Crystal; Case; Method; Remark; Vertical (-1 → 0) level relative to the valence band maximum of 4H-SiC [eV]; E_relax after vertical transition (-1 → 0) [eV]; Mass-weighted structural difference between the equilibrium geometries in charge states 0 and -1 [amu^½ Å]
C on Si's site near the interface of SiO2 on 4H-SiC(1-100); 2.8 Å into the 4H-SiC from interface 1, at a site bonded to 4 C; HSE06; "one site in one model; one charge is only metastable; this method missed its lab check; includes rebonding"; 1.98; 1.51; 5.7